Co at the (10-12)[1-210] symmetric tilt grain boundary in hcp Ru, substituting for Ru, 1.46 solute atoms per nm² by r²SCAN + Landauer transport (remark: this method missed its lab check on pure metals' clean boundaries; what a magnetic solute adds depends strongly on the functional; the functionals differ on the solute's moment; may not be converged) -> specific resistance added to the clean boundary's -0.019 fΩ m², specific resistance 0.525 fΩ m², mean electron reflection probability 47.8 %, Landauer conductance per area 0.9105 ×10¹⁵ S/m²
amorphous Ga-Zn oxide (Ga:Zn = 5:1), O atom (bonded to 3 Ga; 3.29 Å from the defect) at an O vacancy holding one H (charge -1; as H on metal; the missing O was bonded to 2 Ga and 1 Zn; nearest metals Ga at 1.2 Å, Ga at 1.8 Å, Zn at 2.5 Å, Ga at 3.3 Å and Ga at 3.3 Å) by r2SCAN (remark: not checked against measurements; a learned potential made the glass; metals trap two of the electrons, and in HSE06 such forms are almost never as stable as charge +1; without the cell's charged background, about 0.2 eV higher per unit of positive charge; with the core hole its sign may differ) -> initial-state O 1s binding-energy shift (relative to its element's mean in the defect-free film) -0.15 eV, initial-state O 1s binding-energy shift (relative to the same atom without the defect) -0.35 eV
reaction Ni(Me-amd)* → Ni* + Me-amd* on Al/Ni-terminated NiAl(110) precovered with 5.3 Al(CH3) per nm², 0.94 nm² cell, Me-amd: N,N'-dimethylacetamidinate by harmonic transition-state theory on r²SCAN+rVV10//rev-vdW-DF2 (remark: the same calculation in rev-vdW-DF2 missed its lab check on clean surfaces' barriers; an adsorbed state may be short-lived; the saddle has no imaginary mode on a rigid slab) -> log10 of the forward rate constant in s⁻¹ (200 °C) 6.7, log10 of the forward rate constant in s⁻¹ (300 °C) 7.7, log10 of the forward rate constant in s⁻¹ (400 °C) 8.4, log10 of the backward rate constant in s⁻¹ (300 °C, per site at unit coverages) 3.4
isolated Mn adatom on graphene by transition-state theory on PBEsol (remark: the same calculation in r2SCAN+rVV10 missed its lab check on barriers; the prefactor is assumed, and may be tenfold off) -> rate per path of hopping in the easiest direction (25 °C) 6e+10 s⁻¹, rate per path of hopping in the easiest direction (100 °C) 1.9e+11 s⁻¹
Al<sub>5</sub>Mo (#167), vacancy-mediated Al self-diffusion jump, 2.76 Å hop from the 12c to the 18e Wyckoff position of Al, displacement (0.32, 0.33, -0.09) in fractional coordinates by LAK + a wind-force scattering model (remark: the same calculation in r2SCAN missed its lab check; the calculated sign isn't robust; its sign is often wrong in transition metals) -> electron-wind coefficient K, the wind's effective charge times the resistivity (negative if pushed along the electron flow) (current along the jump) -7 μΩ cm
SrTiO3 (Pm-3m), cubic perovskite structure, in shear on (110) along [1-10], other stresses relaxed by HSE06 on r²SCAN geometries (remark: in r2SCAN the structure is unstable, or nearly so, even before it's strained; on a coarse k-mesh that may miss the band edges) -> band gap (at r2SCAN's highest stress) 2.79 eV
Si on the Hf sublattice paired with a missing O atom at the 180° ferroelectric domain wall on (010) in polar orthorhombic (Pca2₁) Hf<sub>0.5</sub>Zr<sub>0.5</sub>O<sub>2</sub>, with the tetragonal pattern reversed and the polar layers in register, which is locally Pbca, cations ordered in planes that alternate along c, charge 0, defect at (0, 0, 0) and (0.25, -0.25, -0.25) of the non-polar parent's cell, 3-fold O site, one defect per 53 Å² of wall by r²SCAN on r²SCAN+rVV10 geometries (remark: not checked against measurements; the defect partly reverses its neighbours) -> binding energy to the wall (positive if they attract) -0.073 eV, size of its energy difference between the two domains 0.064 eV
gas-phase protolytic ligand exchange between MoCl4 and (CH3)2NNH2 forming Mo(CH3N(CH3)NH)Cl3 and HCl by transition-state theory with Eckart tunneling on PBE0-D3(BJ)//ωB97X-D3(BJ) (remark: the same calculation in ωB97M-V missed its lab check on rates; overstated, as the saddle lies below the reactants) -> log10 of the rate constant in cm³ molecule⁻¹ s⁻¹ (100 °C, high-pressure limit) -11.3, log10 of the rate constant in cm³ molecule⁻¹ s⁻¹ (200 °C, high-pressure limit) -12.1, log10 of the rate constant in cm³ molecule⁻¹ s⁻¹ (300 °C, high-pressure limit) -12.5, log10 of the rate constant in cm³ molecule⁻¹ s⁻¹ (400 °C, high-pressure limit) -12.8